Compound & Case & Theory & Remark & Result \\
\hline
Si$_{0.5}$Ge$_{0.5}$(100)-2×1 capped with one Cl per dimer atom & etch step (*Si)SiCl3 + Cl(g) → *Si• + SiCl4(g) (Cl• breaking the last Si-Si back bond; once the site has reacted with 2 Cl2), Si site starting with three Si–Cl bonds (2.05, 2.06, 2.06 Å) and one Si–Si bond (2.46 Å), 1.22 nm² periodic cell & rev-vdW-DF2//r²SCAN+rVV10 & not checked against measurements; includes the strain of a crowded layer; one random arrangement of the alloy & desorption energy of the product molecule 0.30 eV \\
Si$_3$N$_4$(0001) (β phase) covered by NH$_2$ at 6.0 per nm² and NH at 6.0 per nm² & etch step (*N)2(*NH)Si(NH2) + HF(g) + HF(g) → (*N)(*NH)SiF(NH2) + *NH + HF(g) (HF breaking the Si-N back bond (to *N), with a second HF as the proton's relay), 1.50 nm² surface cell & ωB97M-V//r²SCAN+rVV10 & not checked against measurements; a better way to the gas may need less & desorption energy of the product molecule 0.33 eV \\
uncovered monoclinic HfO$_2$ ($\bar{1}$11) & etch step *OH + *OH → *O + H2O(g) (H2O forming from OH and a neighbouring OH; once the site has reacted with 2 HF), 1.31 nm² surface cell & HSE06-D3(BJ)//r²SCAN+rVV10 & not checked against measurements; a better way to the gas may need less; other bonds change too; the reference surface relaxed to a lower form & desorption energy of the product molecule 1.82 eV \\
bare Pt(111) facet & reaction F* + SiF3* → SiF4 (ligand's removal by a reducing agent's fragment; following SiF4 → SiF3* + F*; the grafted Si is bonded to one Pt of the surface), 1.07 nm² surface cell & r²SCAN+rVV10 & not checked against measurements; includes a rearrangement after desorption; its electronic state is in doubt & desorption energy E$_{des}$ (gaseous product) -0.64 eV \\
α-quartz SiO$_2$(10$\bar{1}$0) with a vicinal silanol density of 7.6 nm⁻² & etch step (*O)3Si(OH) + HF(g) + HF(g) → (*O)2SiF(OH) + *OH + HF(g) (HF breaking the Si-O back bond, with a second HF as the proton's relay), 1.31 nm² surface cell & rev-vdW-DF2//r²SCAN+rVV10 & not checked against measurements; a better way to the gas may need less & desorption energy E$_{des}$ of the volatile product 0.77 eV \\